Computed values

SOGGA gives D019 Ti3In (P6_3/mmc) an electronic density of states near the Fermi level (within about 0.4 eV) of 1.227 states/eV per atom.
GGA-PBEsol predicts that LaIr2Ge (I4_1/amd) has an electronic density of states near the Fermi level (within about 0.4 eV) of 0.427 states/eV per atom, an arithmetic mean of the Voigt and Reuss shear moduli of 59.72 GPa, a VRH Young's modulus of 159.8 GPa, a C11 of 239.3 GPa, a C12 of 102.6 GPa and a C13 of 133.3 GPa.
GGA-PBEsol predicts that a neutral Ru antisite on the Ag site in Ru2CoAgAl4 (R-3m) (32-atom cell) has an electronic density of states near the Fermi level (within about 0.4 eV) of 0.295 states/eV per atom.
r²SCAN gives In3Ga3N4As2 (Cm) an electronic density of states near the Fermi level (within about 0.4 eV) of 0.067 states/eV per atom.
BEEF-vdW predicts that a neutral Ni vacancy (12-fold site) in Ni12P5 (P-1) (34-atom cell) has an electronic density of states near the Fermi level (within about 0.4 eV) of 0.548 states/eV per atom.
LDA gives a neutral Co vacancy defect (next to 5 Ge and 8 Ni) in Co2Ni6SiGe3 (Pm) (24-atom cell) an electronic density of states near the Fermi level (within about 0.4 eV) of 0.570 states/eV per atom.
HISS predicts that an Ag-on-Fe substitution (site 1 of 3) in MnFe6Co7 (P2/m) (16.7% Ag) has an electronic density of states near the Fermi level (within about 0.4 eV) of 0.279 states/eV per atom, a spin polarization near the Fermi level of -23.59 %, a total spin moment ms of the cell of 31.7 μ_B and a largest on-site spin moment of 3.868 μ_B.
vdW-DF-cx predicts that a Fe-on-Pt substitution in MgPt2In (P4/mmm) (1 in 16) has an electronic density of states near the Fermi level (within about 0.4 eV) of 0.364 states/eV per atom, a spin polarization near the Fermi level of -12.26 %, a total spin moment ms of the cell of 1.738 μ_B and a largest on-site spin moment of 2.200 μ_B.